optB88-vdW on rev-vdW-DF2 geometries predicts that an ordered monolayer of the phosphonic acid C6H6F9O3P (R-PO(OH)2 → RPO3H* + ½ H2, R = 1H,1H,2H,2H-perfluorohexyl) on bare Cu(100) substrate (remark: this kind of calculation missed its lab check) has an energetically most favorable coverage on a per-molecule basis (out of 2.25, 2.63 and 3.16) of 3.16 molecules/nm².
optB88-vdW on rev-vdW-DF2 geometries gives an ordered monolayer of the thiol C11H24OS (R-SH → RS* + ½ H2, R = 11-hydroxyundecyl) on bare Pt(111) substrate (remark: this kind of calculation missed its lab check) an energetically most favorable coverage on a per-molecule basis (out of 3.75, 4.28 and 5) of 3.75 molecules/nm².
r2SCAN+rVV10 on rev-vdW-DF2 geometries gives an ordered monolayer of the alkyne C6H10 (R-C≡CH → RCC* + ½ H2, R = butyl) on bare Au(111) (remark: this kind of calculation missed its lab check; without the herringbone reconstruction) an energetically most favorable coverage on a per-molecule basis (out of 3.92, 4.58 and 5.49) of 3.92 molecules/nm².
rev-vdW-DF2 predicts that an ordered monolayer of the carboxylic acid C5H10O2 (R-COOH → RCOO* + H*, R = butyl, H* on a surface anion) on pristine (110) surface of rutile SnO2 (remark: this kind of calculation missed its lab check; sensitive to the slab's thickness; at one density or more, not every molecule is bonded to the surface; at one density or more, protons moved, so the layer isn't quite the equation's product) has an energetically most favorable coverage on a per-molecule basis (out of 2.33, 3.11 and 4.66) of 2.33 molecules/nm².
optB88-vdW on rev-vdW-DF2 geometries predicts that an ordered monolayer of the sulfonic acid C6H6O3S (R-SO3H → RSO3* + H*, R = phenyl, H* on a surface anion) on bare α-Al2O3(1-102) (remark: this kind of calculation missed its lab check) has a most favorable packing density by energy per molecule (2.74 or 4.11) of 4.11 molecules/nm².
rev-vdW-DF2 predicts that an ordered monolayer of the alkyne C12H5F17 (R-C≡CH → RCC* + ½ H2, R = 1H,1H,2H,2H-perfluorodecyl) on bare Ni(111) substrate (remark: this kind of calculation missed its lab check) has an energetically most favorable coverage on a per-molecule basis (out of 2.4, 2.75 and 3.21) of 3.21 molecules/nm².
r2SCAN+rVV10 on rev-vdW-DF2 geometries gives an ordered monolayer of the alkyne C6H10 (Ge-H* + R-C≡CH → Ge-CH=CHR*, R = butyl) on H-terminated Ge(111) (one H per surface Ge atom) (remark: this kind of calculation missed its lab check) a most favorable packing density by energy per molecule (3.61 or 4.81) of 4.81 molecules/nm².
rev-vdW-DF2 predicts that an ordered monolayer of the phosphonic acid C6H2F5O3P (R-PO(OH)2 → RPO3H* + ½ H2, R = pentafluorophenyl) on bare Rh(111) substrate (remark: this kind of calculation missed its lab check) has an energetically most favorable coverage on a per-molecule basis (out of 2.68, 3.22 and 4.02) of 4.02 molecules/nm².
r2SCAN+rVV10 on rev-vdW-DF2 geometries predicts that an ordered monolayer of the thiol C6H6S (R-SH → RS* + H*, R = phenyl, H* on a surface anion) on bare RuO2(110) (remark: this kind of calculation missed its lab check; r2SCAN+rVV10's magnetism here may be an artefact; at one density or more, without spin, though the layer may be magnetic) has an energetically most favorable coverage on a per-molecule basis (out of 2.55, 3.4 and 5.1) of 2.55 molecules/nm².
BEEF-vdW on rev-vdW-DF2 geometries predicts that an ordered monolayer of the carboxylic acid C12H24O3 (R-COOH → RCOO* + ½ H2, R = 11-hydroxyundecyl) on bare Ta(110) substrate (remark: this kind of calculation missed its lab check; at one density or more, a carboxylate has bent over, and binds through its carbon too) has an energetically most favorable coverage on a per-molecule basis (out of 3.72, 4.35 and 5.21) of 3.72 molecules/nm².
r2SCAN+rVV10 on rev-vdW-DF2 geometries gives an ordered monolayer of the thiol C11H25NS (R-SH → RS* + ½ H2, R = 11-aminoundecyl) on unfunctionalized RuAl(110) (remark: this kind of calculation missed its lab check; r2SCAN+rVV10's magnetism here may be an artefact) an energetically most favorable coverage on a per-molecule basis (out of 3.19, 3.99 and 5.32) of 3.99 molecules/nm².
r2SCAN+rVV10 on rev-vdW-DF2 geometries gives an ordered monolayer of the phosphonic acid C10H6F17O3P (R-PO(OH)2 → RPO3* + H2, R = 1H,1H,2H,2H-perfluorodecyl) on bare Ag(111) substrate (remark: this kind of calculation missed its lab check) an energetically most favorable coverage on a per-molecule basis (out of 2.32, 2.78 and 3.47) of 2.78 molecules/nm².
r2SCAN+rVV10 on rev-vdW-DF2 geometries predicts that an ordered monolayer of the aminosilane C15H35NOSi (O-H* + R-SiMe2(NMe2) → O-SiMe2R* + HNMe2, R = 11-hydroxyundecyl) on hexagonal 4H-SiC(0001) with one OH per top-layer Si (remark: this kind of calculation missed its lab check; on the hexagonally stacked one of this polytype's two terraces; at one density or more, the reference surface relaxed to a lower form) has an energetically most favorable coverage on a per-molecule basis (out of 2.04, 2.44 and 3.05) of 2.04 molecules/nm².
BEEF-vdW on rev-vdW-DF2 geometries gives an ordered monolayer of the amine C4H11N (R-NH2 → RNH2*, R = butyl) on bare tetragonal SrTiO3(001), SrO-ended (remark: this kind of calculation missed its lab check) a most favorable packing density by energy per molecule (3.3 or 4.95) of 4.95 molecules/nm².
r2SCAN+rVV10 on rev-vdW-DF2 geometries gives an ordered monolayer of the thiol C6H6S (R-SH → RS* + ½ H2, R = phenyl) on bare Ir(111) substrate (remark: this kind of calculation missed its lab check) an energetically most favorable coverage on a per-molecule basis (out of 3.93, 4.49 and 5.24) of 3.93 molecules/nm².
optB88-vdW on rev-vdW-DF2 geometries gives an ordered monolayer of the alcohol C18H38O (R-OH → RO* + H*, R = octadecyl, H* on a surface anion) on unfunctionalized AlN(10-10) (remark: this kind of calculation missed its lab check) an energetically most favorable coverage on a per-molecule basis (out of 2.59, 3.24 and 4.32) of 4.32 molecules/nm².
r2SCAN+rVV10 on rev-vdW-DF2 geometries gives an ordered monolayer of the amine C12H27N (R-NH2 → RNH2*, R = dodecyl) on bare Re(0001) substrate (remark: this kind of calculation missed its lab check) an energetically most favorable coverage on a per-molecule basis (out of 3.81, 4.36 and 5.08) of 3.81 molecules/nm².
optB88-vdW on rev-vdW-DF2 geometries predicts that an ordered monolayer of the sulfonic acid C18H38O3S (R-SO3H → RSO3* + ½ H2, R = octadecyl) on unfunctionalized TiN(100) (remark: this kind of calculation missed its lab check) has an energetically most favorable coverage on a per-molecule basis (out of 3.2, 3.74 and 4.48) of 4.48 molecules/nm².
r2SCAN+rVV10 on rev-vdW-DF2 geometries predicts that an ordered monolayer of the thiol C8H18S (R-SH → RS* + ½ H2, R = octyl) on bare Al(111) (remark: this kind of calculation missed its lab check) has an energetically most favorable coverage on a per-molecule basis (out of 3.63, 4.15 and 4.84) of 3.63 molecules/nm².